Calculated properties

We ran PBE+D3(BJ) on Cs2SiAsP [Ima2] (remark: doubtful: it includes the strain energy of another functional's geometry) and found that its ΔE_mix vs. Ibam Cs₂SiP₂ and Ibam Cs₂SiAs₂ is 3.089 meV atom⁻¹.

When monoclinic ordered Cs₂SiAs₀.₅P₁.₅ [Cm] is calculated with PBE+D3(BJ) (remark: doubtful: it includes the strain energy of another functional's geometry), the ΔE_mix vs. Ibam Cs₂SiP₂ and Ibam Cs₂SiAs₂ is 1.228 meV atom⁻¹.